DFT results

Hg3Te2Se [Pm]
functional: DFT-PBEsol
enthalpy of formation: -0.13 eV/atom

ZrTiSn2Se8 [No. 156], substitutional Pb impurity at the Sn site (Pb(Sn)) (site 2 of 2), substituted fraction x = 1/6
functional: optB86b-vdW
calculated HOMO-LUMO gap: 0.019 eV